Calculated properties

compound; space group; system; method; thermopower at 300 K for a doping level of 1e+18 cm⁻³ [μV/K]; thermopower at 300 K for a doping level of 1e+19 cm⁻³ [μV/K]; thermopower at 300 K for a doping level of 1e+20 cm⁻³ [μV/K]; thermopower at 300 K for a doping level of 1e+21 cm⁻³ [μV/K]
K2HgO2; I4/mmm; hole carriers; HSE06 + SOC; 684; 486; 291; 128